Calculated properties

Task: estimate the r2SCAN result for Sn$_{4}$RhLa$_{2}$ (space group Amm2).
Answer: phonon contribution to the resistivity at T = 300 K along the best-conducting axis 56.39 μΩ·cm, ρ$_{max}$/ρ$_{min}$ over crystal directions 3.11, ρ$_{ph}$(77 K) from Ziman's formula with r2SCAN 18.01 μΩ·cm, r2SCAN phonon-limited TCR at 300 K 0.342 % per K, Drude relaxation time at 300 K (r2SCAN) 5.3 fs and r2SCAN plasma frequency 3.36 eV

Task: estimate the PBEsol result for Nb2BAs (space group P63/mmc).
Answer: phonon contribution to the resistivity at T = 300 K along the best-conducting axis 15.50 μΩ·cm, ρ$_{max}$/ρ$_{min}$ over crystal directions 2.57, resistivity due to phonon scattering at 77 K, calculated with Ziman's formula 2.41 μΩ·cm, phonon-limited temperature coefficient of resistivity α (300 K) 0.43 % per K, Drude relaxation time at 300 K 17.1 fs and ħω_p (PBEsol) 3.31 eV

Task: estimate the PBEsol result for AlB2-type titanium diboride (space group P6/mmm).
Answer: phonon contribution to the resistivity at T = 300 K along the best-conducting axis 5.92 μΩ·cm, ρ$_{max}$/ρ$_{min}$ over crystal directions 1.26, resistivity due to phonon scattering at 77 K, calculated with Ziman's formula 0.18 μΩ·cm, phonon-limited temperature coefficient of resistivity α (300 K) 0.56 % per K, Drude relaxation time at 300 K 58.3 fs and ħω_p (PBEsol) 3.63 eV

Task: estimate the r2SCAN result for PtPd$_{2}$Li$_{3}$ (space group P-62m).
Answer: phonon contribution to the resistivity at T = 300 K along the best-conducting axis 3.08 μΩ·cm

Q: What does PBEsol give for cubic Laves phase Ir$_{2}$Y?
A: The phonon contribution to the resistivity at T = 300 K along the best-conducting axis is 71.27 μΩ·cm, the ρ$_{max}$/ρ$_{min}$ over crystal directions is 1.00, the resistivity due to phonon scattering at 77 K, calculated with Ziman's formula is 13.80 μΩ·cm, the phonon-limited temperature coefficient of resistivity α (300 K) is 0.35 % per K, the Drude relaxation time at 300 K is 11.0 fs and the ħω_p (PBEsol) is 2.50 eV.

Task: estimate the PBEsol result for Al$_{4}$Ni$_{3}$ (space group P4/mmm).
Answer: phonon contribution to the resistivity at T = 300 K along the best-conducting axis 6.84 μΩ·cm, ρ$_{max}$/ρ$_{min}$ over crystal directions 1.17, resistivity due to phonon scattering at 77 K, calculated with Ziman's formula 0.92 μΩ·cm, phonon-limited temperature coefficient of resistivity α (300 K) 0.38 % per K, Drude relaxation time at 300 K 15.0 fs and ħω_p (PBEsol) 6.74 eV

Q: What does PBEsol give for Au$_{4}$ThCs (space group P6/mmm)?
A: The phonon contribution to the resistivity at T = 300 K along the best-conducting axis is 12.98 μΩ·cm, the ρ$_{max}$/ρ$_{min}$ over crystal directions is 34.43, the resistivity due to phonon scattering at 77 K, calculated with Ziman's formula is 4.39 μΩ·cm, the phonon-limited temperature coefficient of resistivity α (300 K) is 0.34 % per K, the Drude relaxation time at 300 K is 13.4 fs and the ħω_p (PBEsol) is 4.36 eV.

Q: What does PBEsol give for MoNb (space group Pm-3m)?
A: The phonon contribution to the resistivity at T = 300 K along the best-conducting axis is 4.16 μΩ·cm, the ρ$_{max}$/ρ$_{min}$ over crystal directions is 1.00 and the resistivity of a square wire of width 8 nm at 300 K is 12.5 μΩ·cm.

Task: estimate the PBEsol result for AlFeIr$_{2}$ (space group Fm-3m).
Answer: phonon contribution to the resistivity at T = 300 K along the best-conducting axis 7.71 μΩ·cm, average current spin polarisation with electron–phonon scattering alone 92 %, magnitude of the mean phonon-limited current spin polarization 92 % and highest spin polarisation of the phonon-limited conductivity along any direction 92 %

Task: estimate the r2SCAN result for K2Cd2SnP (space group P4mm).
Answer: phonon contribution to the resistivity at T = 300 K along the best-conducting axis 23.07 μΩ·cm, ρ$_{max}$/ρ$_{min}$ over crystal directions 59.17, ρ$_{ph}$(77 K) from Ziman's formula with r2SCAN 7.61 μΩ·cm, r2SCAN phonon-limited TCR at 300 K 0.34 % per K, Drude relaxation time at 300 K (r2SCAN) 12.2 fs and r2SCAN plasma frequency 3.42 eV

Task: estimate the PBEsol result for CrB-type YSi (space group Cmcm).
Answer: phonon contribution to the resistivity at T = 300 K along the best-conducting axis 11.29 μΩ·cm, ρ$_{max}$/ρ$_{min}$ over crystal directions 5.95 and resistivity of a square wire of width 8 nm at 300 K 16.6 μΩ·cm

Q: What does PBEsol give for In$_{4}$Pt$_{2}$Li (space group P4/mmm)?
A: The phonon contribution to the resistivity at T = 300 K along the best-conducting axis is 7.10 μΩ·cm, the ρ$_{max}$/ρ$_{min}$ over crystal directions is 1.05, the resistivity due to phonon scattering at 77 K, calculated with Ziman's formula is 1.46 μΩ·cm, the phonon-limited temperature coefficient of resistivity α (300 K) is 0.35 % per K, the Drude relaxation time at 300 K is 12.3 fs and the ħω_p (PBEsol) is 7.44 eV.

Task: estimate the PBEsol result for YTe$_{2}$ (space group P4/nmm).
Answer: phonon contribution to the resistivity at T = 300 K along the best-conducting axis 19.80 μΩ·cm, ρ$_{max}$/ρ$_{min}$ over crystal directions 25.69, resistivity due to phonon scattering at 77 K, calculated with Ziman's formula 6.23 μΩ·cm, phonon-limited temperature coefficient of resistivity α (300 K) 0.343 % per K, Drude relaxation time at 300 K 6.9 fs and ħω_p (PBEsol) 4.95 eV

Task: estimate the PBEsol result for hexagonal MnNiGa (space group P63/mmc).
Answer: phonon contribution to the resistivity at T = 300 K along the best-conducting axis 9.78 μΩ·cm, average current spin polarisation with electron–phonon scattering alone 61 %, magnitude of the mean phonon-limited current spin polarization 61 % and highest spin polarisation of the phonon-limited conductivity along any direction 79 %

Task: estimate the PBEsol result for InCdTi$_{4}$C$_{2}$ (space group P-6m2).
Answer: phonon contribution to the resistivity at T = 300 K along the best-conducting axis 11.37 μΩ·cm, ρ$_{max}$/ρ$_{min}$ over crystal directions 6.08, resistivity due to phonon scattering at 77 K, calculated with Ziman's formula 1.89 μΩ·cm, phonon-limited temperature coefficient of resistivity α (300 K) 0.41 % per K, Drude relaxation time at 300 K 21.6 fs and ħω_p (PBEsol) 3.79 eV

Q: What does PBEsol give for Ta$_{2}$Sc$_{3}$N$_{6}$ (space group C2/m)?
A: The phonon contribution to the resistivity at T = 300 K along the best-conducting axis is 35.74 μΩ·cm, the ρ$_{max}$/ρ$_{min}$ over crystal directions is 1.56, the resistivity due to phonon scattering at 77 K, calculated with Ziman's formula is 3.97 μΩ·cm, the phonon-limited temperature coefficient of resistivity α (300 K) is 0.46 % per K, the Drude relaxation time at 300 K is 8.4 fs and the ħω_p (PBEsol) is 3.55 eV.